Calculated properties

[r2SCAN ΔSCF on r2SCAN+rVV10 geometries] bare monoclinic-phase HfO2 (001) substrate, Hf atom (bonded to 3 N and 5 C, and to 2 O of the surface) of intact adsorbed HfCp(NMe2)3, at a coverage of 0.95/nm² (remark: its lab check passed, but had no case like this; the surface is metastable, as it has a lower form; partly dissociated, with a bond stretched by over 18%; a bond of the surface opens; less sure for a transition metal in a compound): E_B(Hf 4f7/2) − E_B(substrate Hf 4f7/2) = -0.76 eV, Hf 4f7/2 core-level shift excluding final-state screening, relative to the same line of the substrate = -0.50 eV, final-state contribution to the Hf 4f7/2 core-level shift relative to the substrate peak = -0.26 eV